RhMoTi3(001) (space group Cmcm), 4.4 Å film by r2SCAN meta-GGA -> γ_surf 2.19 J m⁻²
HfZr3NbS10 (space group P3m1), Se substituting for S (site 7 of 10), 1 in 30 by r²SCAN+D3(BJ) -> mean density of states in a window of roughly ±0.4 eV centred on EF 0.197 states/eV per atom
AlTlAg2S4 (space group I-4) by GGA-PBEsol -> elastic stiffness coefficient c44 22.85 GPa, ν_VRH 0.379, vL (polycrystal) 4.078 km/s, transverse elastic wave velocity in the polycrystal 1.803 km/s, elastic Debye temperature θD 213.9 K
delta′-niobium nitride, niobium-site barium, 1 in 24 by HISS -> mean density of states in a window of roughly ±0.4 eV centred on EF 0.158 states/eV per atom
ordered Hf0.5Zr0.5SSe, sulfur-site fluorine (next to 2 Hf and 1 Zr) in a sheet, 1 in 12 by GGA-PBEsol -> energy of substitution -2.02 eV
alpha-PbO2-type SnO2 (space group Pbcn), W substituting for Sn, 1 in 8 by HISS (remark: doubtful: differences from other cells or methods may come from unequal k-meshes, smearings or other settings) -> largest on-site spin moment 1.136 μ_B
Hf4TiS10 (space group P-3m1), neutral S vacancy (site 2 of 5), 45-atom cell by B3LYP -> computed E_gap (HOMO-LUMO) 0.721 eV, total spin moment per cell 2 μ_B, largest on-site spin moment 0.544 μ_B
Sn2AuNi2Sb2(10-11) (space group R-3m), 11.0 Å film by GGA-PBEsol -> γ_surf 0.71 J m⁻²
BiSc2Te (space group C2/m) by r2SCAN meta-GGA -> V/N 26.3 Å3/atom
ZrTa5Ru6 (space group P2/m) by r2SCAN meta-GGA -> computed band gap 0.00 eV
thortveitite (scandium disilicate) by DSH -> computed band gap 8.44 eV
Rh2ZnSn4 (space group R-3m) by PET-OMat-S (machine-learned potential) -> bulk modulus B 83 GPa